Crystal, Symmetry, Theory, Result
Zr2IrPdCu2Al2, P-4m2, DFT-r2SCAN, Zr 4d projected DOS at the Fermi level (states/eV per Zr atom) 0.90; Ir 5d projected DOS at the Fermi level (states/eV per Ir atom) 0.50; Pd 4d projected DOS at the Fermi level (states/eV per Pd atom) 0.15; Cu 3d projected DOS at the Fermi level (states/eV per Cu atom) 0.23; Al 3p projected DOS at the Fermi level (states/eV per Al atom) 0.36
Ta3NbW, C2/m, DFT-r2SCAN, Ta 5d projected DOS at the Fermi level (states/eV per Ta atom) 0.89; Nb 4d projected DOS at the Fermi level (states/eV per Nb atom) 1.15; W 5d projected DOS at the Fermi level (states/eV per W atom) 0.72